Computed values

At the TM level, neutral V_B (next to 2 As and 2 P) in orthorhombic B₄P₂AsSb (Pmm2) (32-atom supercell) (remark: doubtful: the moment doesn't fit the electron count, so bands are partly filled on this k-mesh) shows a net spin moment of the cell of 1.806 μB and a largest spin moment on one atom of 0.146 μB.
According to MACE-MPA-0+D3(BJ) (machine-learned potential), neutral V_Al (site 3 of 3) in monoclinic GaAl₄B₃P₈ (Cm) (relative to the pure elements, supercell of 32 atoms) (remark: doubtful: the cell, or its vacuum, may be too small for this result) has a formation energy of 2.31 eV.
According to PET-OMat-S (machine-learned potential), triclinic Cd₃Hg₃S₄Se₂ (P1) has a formation energy of -0.39 eV/atom.
According to MACE-MPA-0 (machine-learned potential), a neutral In vacancy in RhPdCuIn (F-43m) (32-atom cell, from the pure elements) has a formation energy of 2.79 eV.
At the rMS-RPBEl level, the (100) surface of tetragonal Ga₂SbS₄ (I4/m) (3.6 Å slab) shows a work function of 5.74 eV.
At the HSE level, the (100) surface of NiAl2 (Immm) (6.2 Å film) (remark: doubtful: it includes the strain energy of another functional's geometry) shows a surface energy of 1.60 J/m2.
According to r²SCAN, trigonal Y₃AsTe₂ (P-3m1) has a density of states within about 0.4 eV of the Fermi level of 0.476 states/eV per atom.
At the vdW-DF3-opt1 level, the (110) surface of tetragonal Ti₈Nb (I4/mmm) (12.3 Å slab) (remark: doubtful: it includes the strain energy of another functional's geometry) shows a surface energy of 1.88 J/m2.
According to r²SCAN, neutral V_Co (site 1 of 2) in tetragonal Mn₄RhCo₃ (I4/mmm) (32-atom supercell) has a mean outward shift of the defect site's first shell of neighbours of 0.014 Å and a largest shift of a host atom of 0.035 Å.
According to r²SCAN+SOC, the (010) surface of Sr2PdAuIn4 (Amm2) (6.8 Å film) has a computed band gap of 0.00 eV.
According to r²SCAN+SOC, the (001) surface of monoclinic Ba₄Sr₂Ca₃ (C2/m) (9.9 Å slab) (remark: doubtful: it includes the strain energy of another functional's geometry) has a surface energy of 0.36 J/m2.
At the GGA-PBEsol level, neutral V_Si in tetragonal NpNi₂Si₂ (I4/mmm) (relative to the pure elements, supercell of 40 atoms) (remark: doubtful) shows a formation energy of 3.13 eV.
At the r²SCAN+rVV10+SOC level, neutral Ca_Pb in tetragonal CaPb₄S₅ (I4/m) (relative to the pure elements, supercell of 40 atoms) (remark: doubtful: it includes the strain energy of another functional's geometry) shows a formation energy of -3.70 eV.
At the r²SCAN level, the (110) surface of Si2C (I41/amd) (5.7 Å film) shows a mean distance to the nearest neighbour of 1.830 Å, a distance between the film's outermost nuclei of 4.239 Å and a shortest distance between two atoms of 1.727 Å.
According to r²SCAN, a thin (100)-oriented layer of V₃Mo (parent-cubic {100} orientation, thickness of about 9 Å, with replacement of the outermost vanadium by tantalum) has a work function of 4.33 eV.
According to AM05, the (100) surface of MgLaNO (Pca21) (11.4 Å film) (remark: doubtful: it includes the strain energy of another functional's geometry) has a surface energy of 0.84 J/m2.
At the HSE level, the (101) surface of tetragonal Y₃Ge₂ (P4/mbm) (5.5 Å slab) shows a density of states within about 0.2 eV of the Fermi level of 0.606 states/eV per atom.
At the GGA-PBEsol level, tetragonal Mn₄NiPd₅Cu₂ (I4/mmm) (remark: doubtful: the cell and its end members may not have kept one structure) shows an energy of mixing from Mn2Pd3Cu and Mn2Ni3Cu in the P4/mmm structure of 20.24 meV/atom.
Experimentally, bulk GaAs0.5Sb0.5 (alloy, F-43m) has a band gap of 0.81 eV. According to HISS, the (100) surface of orthorhombic ordered GaAs₀.₅Sb₀.₅ (Pmn2₁) (4.2 Å slab) has a computed smallest direct gap of 2.297 eV.
According to r²SCAN, Si substituting for Sb in Zn2Sn2P3Sb (C2) (1 in 4) has a lattice constant a of 12.95 Å, a lattice constant b of 5.772 Å, a lattice constant c of 5.766 Å, a mean distance from the doped site to its 4 nearest neighbours of 2.490 Å and a change in volume per atom of -1.757 %.
At the r²SCAN level, neutral V_Ga (site 1 of 2) in monoclinic Y₃In₃Ga₂N₈ (Pm) (32-atom supercell) shows a net spin moment of the cell of 3 μB and a largest spin moment on one atom of 0.678 μB.
According to GGA-PBEsol, a thin (100)-oriented layer of MnAu₃ (approximately 8 Å thick) has a spin polarisation near the Fermi level of -29.45 % and a largest spin moment on one atom of 4.240 μB.
At the PBEsol+D3 level, orthorhombic ordered Rb₀.₅Li₀.₅Br (Immm) shows a formation energy of -1.97 eV/atom.
At the rVV10 level, Cl_S (site 3 of 5) in trigonal Hf₃S₅Te (P3m1) (1 out of 20) shows a substitution energy of 0.05 eV.